Computed values

Within rev-vdW-DF2, the reaction MoO2Br2(g) + 2 NH3(g) → Mo(s) + N2(g) + 2 HBr(g) + 2 H2O(g) (remark: this method missed its lab check, putting depositions too far uphill) is found to have a reaction energy (electronic) of 2.32 eV, a reaction Gibbs energy at 200 °C with all gaseous species at partial pressures of 1 bar of 0.80 eV, a reaction Gibbs energy at 300 °C with all gaseous species at partial pressures of 1 bar of 0.54 eV and a reaction Gibbs energy at 400 °C with all gaseous species at partial pressures of 1 bar of 0.28 eV. An O atom (neighbours Ga at 1.89 Å (which has 4 O), In at 2.11 Å (6 O), Zn at 2.14 Å (4 O), In at 2.25 Å (6 O); 3.95 Å from the defect) at an O vacancy (charge +2; the missing O was bonded to 2 In, 1 Ga and 1 Zn; nearest metals Zn at 2.2 Å, Ga at 2.4 Å, In at 2.4 Å, In at 2.6 Å and Zn at 3.5 Å) in amorphous mixed oxide of indium, gallium and zinc in the atomic proportions 2:1:1 (1 eV broadening, energy scale calibrated to ZnO's measured peak) was studied in LAK with a full core hole on r2SCAN geometries (remark: not checked against measurements; a learned potential made the glass), where its O K-edge XAS peak cross-section (1st of 4 peaks) equals 1.00 Mb, its O K-edge XAS peak cross-section (peak 2 of 4) equals 1.00 Mb, its O K-edge absorption cross section at the 3rd of 4 peaks equals 0.78 Mb and its O K-edge absorption cross section at the 4th of 4 peaks equals 0.51 Mb. A Ga atom (bonded to 4 O; 3.50 Å from the defect) at interstitial H (charge +1; as a hydroxyl; nearest metals Ga at 2.4 Å, Ga at 2.4 Å, Ga at 2.7 Å, Ga at 2.7 Å and Ga at 2.7 Å) in a-Ga2O3 was studied in r²SCAN (remark: such values missed their lab check; a learned potential made the glass), where its C_Q(⁷¹Ga) equals -20.1 MHz and its electric field gradient asymmetry parameter equals 0.38. Within harmonic transition-state theory on RPBE//rev-vdW-DF2, the elementary step SiH3F* + * → SiH3* + F* on tetragonal WSi2(112) with Si termination is found to have a log10 k_f(200 °C) in s⁻¹ of 3.0, a log10 k_f(300 °C) in s⁻¹ of 4.3, a log10 k_f(400 °C) in s⁻¹ of 5.3, a log10 of the reverse rate coefficient in s⁻¹ per surface site at 300 °C, for unit coverages of the reacting species of -6.1 and a log10 of the reaction probability per incident gas molecule at 300 °C of -11.5. Within ωB97M(2)//PBE0-D3(BJ), the gas-phase reaction Si(OiPr)4 → Si(OH)(OiPr)3 + propene (remark: not checked against measurements) is found to have a 298 K reaction enthalpy of 67.2 kJ/mol. an isolated pair of neutral B and I atoms (lowest electronic state found, spin-unrestricted) was studied in scalar-relativistic r2SCAN, where its ⟨S²⟩ value at R = 0.5 Å equals 2.00, its ⟨S²⟩ value at R = 0.6 Å equals 2.00, its ⟨S²⟩ value at R = 0.7 Å equals 2.01, its ⟨S²⟩ value at R = 0.8 Å equals 2.01, its ⟨S²⟩ value at R = 0.9 Å equals 2.01 and its ⟨S²⟩ value at R = 1 Å equals 2.01. Within HSE06 on r2SCAN geometries, a Ga atom (bonded to 5 O at 1.89 to 2.03 Å) in amorphous mixed oxide of indium, gallium and zinc in the atomic proportions 1:3:2 (defect-free, quenched sample 5) (remark: such values missed their lab check; a learned potential made the glass) is found to have a C_Q(⁷¹Ga) of 20.2 MHz. Within GGA-PBEsol, Ce-alloyed polar Pca2₁ ZrO2 with Ce on 6.25% of cation sites ((111) film at +2% biaxial strain, one quasi-random Zr30Ce2O64 cell, single domain, axis 1 the long one and 3 along the polarization as counted from fluorite) (remark: not checked against measurements) is found to have a C44 of 72 GPa, a C55 of 59 GPa and a C66 of 95 GPa. Within r²SCAN, β-Ga2O3:Sb (C2/m, [Sb] = 9.5×10²⁰ cm⁻³, on 2.5% of Ga sites) (periodic array of neutral dopants, site beside 6 O, at the undoped r2SCAN lattice, site symmetry m, no spin-orbit coupling) (remark: not checked against measurements; one dopant per cell can't show mixed charge states) is found to have a free-carrier-to-dopant ratio n_free/N_dop (carriers in host bands) of 0.00. Within scalar-relativistic ωB97M-V, a free pair of neutral aluminum and sulfur atoms (lowest electronic state found, relative to the separate atoms) (remark: not checked against measurements) is found to have a pair interaction energy at an interatomic distance of 0.125 Å of 10567.1 eV, a pair interaction energy at an interatomic distance of 0.15 Å of 7758.4 eV, a pair interaction energy at an interatomic distance of 0.2 Å of 4523.9 eV, a pair interaction energy at an interatomic distance of 0.25 Å of 2842.2 eV, a pair interaction energy at an interatomic distance of 0.3 Å of 1907.1 eV and a pair interaction energy at an interatomic distance of 0.35 Å of 1357.3 eV. Within r2SCAN + T-matrix and Boltzmann transport, La replacing Ga (La_{Ga}) in GaInZnO4 (R3m, rhombohedral) (ordered model, neutral, 1e20 defects/cm³, averaged over directions) (remark: this method missed its lab check; the real, disordered material conducts heat much less well; probably a little high, from the phonon mesh) is found to have a relative lowering of the 300 K lattice thermal conductivity of 26 % and a Δ(1/κ) at 300 K of 14 m K/kW. Bis(cyclopentadienyl)dihydridomolybdenum adsorbed on a full inhibitor layer of bis(dimethylamino)dimethylsilane (bound by SiMe2(NMe2)2 + H* → SiC4H12N* + C2H7N; 2.1 per nm²), less one molecule per cell, on a-SiO2 with an OH site density of 4.1 sites/nm² (1.45 nm² cell) was studied in optB88-vdW//r2SCAN+rVV10 (remark: not checked against measurements; one patch of a glass that a learned potential made; the reference layer relaxed to a lower form; the slab has a lower form), where its molecular adsorption energy (negative if bound) equals -1.02 eV. the gas-phase dissociative ionization e⁻ + ZnMe(OH) → Zn(OH)⁺ + CH3 + 2 e⁻ was studied in ωB97M-V//ωB97X-D3(BJ) (remark: not checked against measurements), where its E_th (thermochemical, 0 K) equals 11.91 eV. An O atom (neighbours Ga at 1.91 Å (which has 5 O), Zn at 2.08 Å (4 O), Zn at 2.09 Å (4 O), In at 2.21 Å (6 O); 2.25 Å from the defect) at an O vacancy (charge +2; the missing O was bonded to 1 In, 1 Ga and 2 Zn; nearest metals Zn at 1.7 Å, In at 2.3 Å, Ga at 2.5 Å, Zn at 3.1 Å and Zn at 3.3 Å) in amorphous mixed oxide of indium, gallium and zinc in the atomic proportions 1:1:2 was studied in r²SCAN (remark: such values missed their lab check; a learned potential made the glass; includes a lasting rearrangement of the glass), where its C_Q (e²qQ/h) of ¹⁷O equals -1.76 MHz and its electric field gradient asymmetry parameter equals 0.52. The etch step (*O)2(*SiH)SiF + HF(g) + H2O(g) → (*O)(*SiH)SiF2 + *OH + H2O(g) (HF breaking the Si-O back bond, with H2O as the proton's relay; O inserted in two of its back bonds) on H-terminated Si(100)-(2×1) (one H per dimer atom) (1.18 nm² cell) was studied in HSE06-D3(BJ)//r2SCAN+rVV10 with a ωB97M-V cluster correction (remark: r2SCAN+rVV10 missed its lab check on barriers), where its reaction barrier measured from the adsorbed initial state equals 0.77 eV, its ΔE‡ measured from the separated reactants equals 0.00 eV and its reverse activation energy relative to the adsorbed products equals 0.77 eV. SiCl2CH3 adsorbed on Si-terminated Mo3Si(110) was studied in rev-vdW-DF2, where its nearest-neighbour Si_ads–Mo_surf distance equals 2.52 angstrom, its nearest-neighbour Cl_ads–Mo_surf distance equals 2.64 angstrom, its adsorbate C–H bond length equals 1.10 angstrom, its adsorbate C–Si bond length equals 1.88 angstrom and its max. Si-Cl bond length (adsorbate) equals 2.28 angstrom. Within ωB97M-V//ωB97X-D3(BJ), gaseous Ta(OMe)3 (name: trimethoxotantalum) is found to have an E(cation//cation) − E(cation//neutral) of -0.14 eV. Within ωB97M-V//ωB97X-D3(BJ), gaseous MoO2(Me-amd)2 (name: bis(N,N'-dimethylacetamidinato)dioxomolybdenum) is found to have a N(2p) character of the hole left by vertical ionisation of 82 %, a H(1s) character of the hole left by vertical ionisation of 10 % and a r_rms (ionized orbital, vertical ionization) of 1.9 angstrom. Within transition-state theory on rev-vdW-DF2//r2SCAN+rVV10, dicarbonyl(methylcyclopentadienyl)(nitrosyl)molybdenum adsorbed on bare ruthenium(0001) (1.01 nm² cell, gas at 10 Pa) (remark: this method missed its lab check on desorption) is found to have a log10 of the equilibrium site occupancy (fraction of sites) by the intact molecule at 250 °C, neglecting reactions of 0.0. Within HSE, N-doped Pca2₁ Hf0.5Zr0.5O2 with N substituting on 9.38% of the anion sublattice and compensating O vacancies on 4.69% of O sites (stress-free, one quasi-random Hf16Zr16O55N6 cell) (remark: not checked against measurements; the polar phase is strongly distorted; a more distorted form of the stress-free polar phase is lower) is found to have a computed electronic band gap (counting any defect levels) of 4.49 eV. Within LAK on r2SCAN geometries, an O atom (bonded to 2 In and 1 Ga; 2.82 Å from the defect) at interstitial H (charge +1; as a hydroxyl; nearest metals Ga at 2.5 Å, In at 2.6 Å, In at 2.6 Å, In at 2.9 Å and In at 2.9 Å) in a-InGaO (In:Ga = 1:2) (remark: such values missed their lab check; a learned potential made the glass; includes a lasting rearrangement of the glass) is found to have a C_Q (e²qQ/h) of ¹⁷O of 3.86 MHz. an O vacancy near the interface of HfO2 on SiO2 on Si(001) (2.7 Å into the amorphous HfO2 from interface 2, the first interface of SiO2 with HfO2, at a site bonded to 3 Hf) was studied in r²SCAN (remark: one site in one model; shallow levels aren't counted; a lower structure may be missing), where its thermodynamically stable charge state with the Fermi level at the Si valence band maximum equals 2 e and its stable charge state at the Si CBM equals 0.00 e. a 5-atom Ag cluster on monolayer h-BN (lowest flat-lying form) was studied in r2SCAN+rVV10 (remark: the program warned about an electronic state), where its smallest Ag-Ag separation within the cluster equals 2.65 angstrom, its shortest bond length to surface N equals 3.10 angstrom, its net Bader charge of the cluster equals 0.06 e, its μ_spin(cluster), Hirshfeld equals 0.8 μ_B and its adhesion energy from a single-point free-cluster reference at the supported geometry (positive if bound) equals 0.96 eV. oxygen vacancy in amorphous Ga–Zn–O (Ga:Zn = 2:1) (168-atom sample no. 3) was studied in HISS + transition-state theory with r2SCAN prefactors (remark: a learned potential made the glass; not checked against measurements), where its log10 diffusion coefficient (cm²/s) of the defect with charge +2 at T = 100 °C equals -26.2, its log10 diffusion coefficient (cm²/s) of the defect with charge +2 at T = 200 °C equals -20.8, its log10 diffusion coefficient (cm²/s) of the defect with charge +2 at T = 300 °C equals -17.3 and its log10 diffusion coefficient (cm²/s) of the defect with charge +2 at T = 400 °C equals -14.8.